First-principles data

Ti4RuNi3 [P4/mmm], platinum-on-nickel substitution (site 2 of 3), 1/12 substitution by r2SCAN meta-GGA => DOS near EF (about ±0.4 eV) 1.137 states/eV per atom
HfNi4Al3 [P4/mmm], lead-on-aluminum substitution (site 3 of 3), 1/12 substitution by mBEEF => DOS near EF (about ±0.4 eV) 0.507 states/eV per atom
Ba3Mg4La [P4/mmm] by GGA-PBEsol => DOS near EF (about ±0.4 eV) 0.995 states/eV per atom
Mg4IrPdGe2 [P-6m2], neutral vacancy on the magnesium sublattice (next to 3 Ge, 1 Ir, 4 Mg and 3 Pd), supercell of 32 atoms by HSE06 hybrid DFT => DOS near EF (about ±0.4 eV) 0.194 states/eV per atom
Ti6GeSi2 [P31m], neutral vacancy on the germanium sublattice, supercell of 54 atoms by N12 => DOS near EF (about ±0.4 eV) 0.866 states/eV per atom
ordered HfTa0.5Nb1.5C3 [P-3m1], neutral vacancy on the carbon sublattice (next to 6 Nb), supercell of 48 atoms by GGA-PBEsol => DOS near EF (about ±0.4 eV) 0.305 states/eV per atom
Mg14AlSn [P312] by optB88-vdW => DOS near EF (about ±0.4 eV) 0.447 states/eV per atom
CoAu2CuSn4 [P2/m] by GAM => DOS near EF (about ±0.4 eV) 0.493 states/eV per atom
Cr7Se8 [C2/m], neutral oxygen in an interstitial position, supercell of 30 atoms by optB86b-vdW => DOS near EF (about ±0.4 eV) 0.640 states/eV per atom, spin polarisation near the Fermi level 0.60 %, M_tot per cell 6.602 μ_B, largest local magnetic moment (spin contribution) 3.194 μ_B
ordered W0.5Mo0.5Al5 [P312] by GGA-PBEsol => DOS near EF (about ±0.4 eV) 0.192 states/eV per atom
Mg3Pt2Au [P4/mmm] by HSE06 hybrid DFT => DOS near EF (about ±0.4 eV) 0.210 states/eV per atom
Hf3Cr3AsP2 [P-62m] by HSE03 => DOS near EF (about ±0.4 eV) 0.587 states/eV per atom, excess enthalpy over a mechanical mixture of P-62m HfCrP and P-62m HfCrAs 35.59 meV atom⁻¹
niobium trisulphide-I [P-1], zirconium-on-niobium substitution (site 2 of 2), 25% Zr doping by rVV10 => DOS near EF (about ±0.4 eV) 0.223 states/eV per atom
Pd10AgAu [P4/mmm] by HSE03 => DOS near EF (about ±0.4 eV) 1.062 states/eV per atom
Mg2Rh3Ge2 [R-3m], neutral germanium-on-rhodium antisite (14-fold site), supercell of 28 atoms by r2SCAN-L => DOS near EF (about ±0.4 eV) 0.337 states/eV per atom
ordered Zr0.5Ti0.5Te2 [P2/m] by HSE06+D3(BJ) => DOS near EF (about ±0.4 eV) 0.239 states/eV per atom